Calculated properties

According to TASK, a regular Ga atom (as a self-trapping site) near the interface of amorphous SiO2 on amorphous InGaZnO4 (model 2) (4.2 Å into the amorphous InGaZnO4 from interface 1, at a site bonded to 4 O) (remark: one site in one model; shallow levels aren't counted) has a stable charge across the gap of amorphous InGaZnO4 of 0.00 e.
According to HSE, near-interfacial V_O in an amorphous HfO$_{2}$/InGaZnO$_{4}$ bilayer, both layers amorphous (2.4 Å into the amorphous InGaZnO4 from interface 1) (remark: one site in one model; shallow levels aren't counted; includes a wider rearrangement of the stack; a lower structure may be missing) has a stable charge across the gap of amorphous InGaZnO4 of 2 e.
According to HISS, Ga-site Ti with added H close to the a-Al$_{2}$O$_{3}$/a-InGaZnO$_{4}$ interface (2.2 Å into the amorphous InGaZnO4 from interface 1) (remark: one site in one model; shallow levels aren't counted) has a stable charge across the gap of amorphous InGaZnO4 of 2 e.